## gaseous Ti(SMe)4⁺, doublet, rearranged, cation of: tetrakis(methanethiolato)titanium
ωB97X-D3(BJ) results
shortest Ti-S distance: 2.198 Å